Simulation summary

Calculations on cubic intermetallic Be$_4$IrIn (space group F-43m, #216) with PET-OMAD-S (machine-learned potential) yield a longitudinal speed of sound in a polycrystal of 5.690 km/s, a transverse speed of sound in a polycrystal of 3.293 km/s and an elastic Debye temperature of 495.7 K.
Calculations on tetragonal Sc$_3$InN$_4$ (scandium indium nitride) (space group I4/mmm, #139) (P = 1.5 GPa) with DD-RSH-CAM yield a theoretical smallest direct gap of 1.915 eV.
With GGA-PBEsol, we obtain for GaAl2P3 (space group P3m1) a volume of 20.3 Å³/atom.
Calculations on tetragonal La$_4$Pd$_2$Zn$_2$BC (space group I4/mmm, #139) ([100] axis strained uniaxially by +1.2%) with PET-MAD-S 1.6 (machine-learned potential) yield a volume of 23.2 Å³/atom.
With HSE, we obtain for NbNi2 (space group Cmcm) (+1.6% biaxial strain in the (001) plane) (remark: doubtful) an energy relative to the unstrained cell of 8.444 meV/atom and a mean in-plane stress, positive in tension of 6.155 GPa.
With PET-MAD-S 1.6 (machine-learned potential), we obtain for trigonal magnesium hexafluorostannate (MgSnF$_6$) (space group P312, #149) a formation energy of -3.17 eV/atom.
With LDA, we obtain for Ge3SSeTe4 (space group P3m1, trigonal) a density of states within about 0.2 eV of the Fermi level of 0.670 states/eV per atom.
With MACE-MPA-0 (machine-learned potential), we obtain for tetragonal SrCd$_2$Ge$_2$ (strontium cadmium germanide) (space group I4/mmm, #139) a formation energy of -0.33 eV/atom.
Calculations on hexagonal Re$_3$N (rhenium nitride) (space group P-6m2, #187) with PET-MAD-S 1.6 (machine-learned potential) yield a volume of 12.2 Å³/atom.
Calculations on tetragonal intermetallic NiInSn (space group I4/mmm, #139) with MACE-MPA-0 (machine-learned potential) yield a volume of 20.1 Å³/atom.
With PBEsol+DMFT, we obtain for Be2GeP4Ti (space group I-4, tetragonal) a largest lasting moment of a d shell in the paramagnet of 0.033 μB and a largest instantaneous moment of a d shell of 1.464 μB.
Calculations on trigonal HfTi$_2$SiC$_4$ (space group P3m1, #156) (biaxially strained by +1.6% in the (0001) plane) with r²SCAN yield a lattice constant a of 3.422 Å, a lattice constant c of 10.41 Å, a density of 5.510 g/cm³, a mean distance to the nearest neighbour of 1.991 Å, a shortest distance from Si to its first shell of neighbours of 1.845 Å and a longest distance from Si to its first shell of neighbours of 2.038 Å.
Calculations on monoclinic SnSi$_2$ (tin silicide) (space group C2/m, #12) with PET-OMAD-S (machine-learned potential) yield a volume of 24.2 Å³/atom.
With HSE, we obtain for GaAl3P3Sb (space group Cm) a formation energy of -0.50 eV/atom.
With PET-OMAD-S (machine-learned potential), we obtain for monoclinic intermetallic TaAu$_5$ (space group C2/m, #12) (P = 3 GPa) a lowest optical phonon at the zone centre (negative if imaginary) of 41.73 cm⁻¹.
Calculations on tetragonal BaAuGe$_3$ (barium gold germanide) (space group I4mm, #107) with MACE-MPA-0 (machine-learned potential) (remark: without LO-TO splitting) yield a highest zone-center phonon frequency of 170 cm-1.
Calculations on hexagonal Sc$_2$TeSe (space group P-6m2, #187) with PET-OMat-S (machine-learned potential) yield a lowest optical phonon at the zone centre (negative if imaginary) of 127.5 cm⁻¹.
Calculations on orthorhombic cobalt monoboride (CoB) (space group Cmcm, #63) (under +3.38% shear between [010] and [100]) with GGA-PBEsol yield a density of states within about 0.2 eV of the Fermi level of 0.349 states/eV per atom, a mean Fermi velocity of 3.222 10⁵ m/s, an energy relative to the unstrained cell of 4.294 meV/atom and a shear stress of 5.385 GPa.
Calculations on orthorhombic intermetallic SrRhZn (space group Imma, #74) with HSE (remark: doubtful: it includes the strain energy of another functional's geometry) yield a formation energy of -0.39 eV/atom.
With MS-B86bl, we obtain for Mg5Co (space group P4/mmm) a volume of 19.8 Å³/atom.
With r²SCAN, we obtain for rhombohedral CdZn$_4$S$_4$Se (space group R3m, #160) a formation energy of -0.90 eV/atom.
Calculations on monoclinic CaZnP (calcium zinc phosphide) (space group C2/m, #12) ([010] axis strained uniaxially by +3%) with r2SCAN+rVV10 yield an energy relative to the unstrained cell of 4.339 meV/atom and a uniaxial stress, positive in tension of 2.138 GPa.
Calculations on monoclinic BaGeAs$_2$O$_8$ (space group C2/m, #12) with vdW-DF-cx yield a formation energy of -1.82 eV/atom.
With SCAN, we obtain for MgCd3SeTe3 (space group Pmm2) (-1% uniaxial strain along [010]) a theoretical band gap of 1.14 eV.
Calculations on tetragonal intermetallic Ta$_3$In (space group P4/mmm, #123) with HSE yield a density of states within about 0.2 eV of the Fermi level of 0.396 states/eV per atom, a mean Fermi velocity of 4.850 10⁵ m/s, a shear modulus (Hill average) of 85.95 GPa, a Young's modulus (Hill average) of 220.9 GPa, an elastic constant C11 of 261.0 GPa and an elastic constant C12 of 150.0 GPa.
Calculations on CsCl-type MnZn with v2-sregTM yield a density of states within about 0.2 eV of the Fermi level of 0.762 states/eV per atom, a mean Fermi velocity of 3.772 10⁵ m/s, a spin polarisation near the Fermi level of -47.24 % and a largest spin moment on one atom of 3.469 μB. Measurements on Mn0.50Zn0.50 (alloy, β1, CsCl type, Pm-3m) find an ordered moment of 3.4 μB (for Mn, canted, total Mn moment, neutron diffraction).
Calculations on Cd3Zn2Se4Te (space group Cm) (at 4 GPa) with HISS yield a volume of 25.5 Å³/atom.
Calculations on trigonal SrIrRhO$_6$ (strontium iridium rhodium oxide) (space group P312, #149) with LDA yield a net magnetic moment of 0.00 μB/atom.
With GGA-PBEsol, we obtain for rhombohedral Pb$_4$ZnSe$_2$Te$_3$ (space group R3m, #160) a volume of 29.2 Å³/atom.
With LDA, we obtain for trigonal intermetallic Rh$_2$CuAl$_3$ (space group P3m1, #156) a density of states within about 0.2 eV of the Fermi level of 0.539 states/eV per atom.
With MACE-MPA-0 (machine-learned potential), we obtain for Bi2O2Te (space group I4/mmm) (+1.6% biaxial strain in the (001) plane) (remark: without LO-TO splitting) a highest zone-center phonon frequency of 380 cm-1.
With r2SCAN+D3(BJ)-ATM, we obtain for orthorhombic intermetallic TiMoCu$_2$ (space group Imm2, #44) a formation energy of 0.18 eV/atom.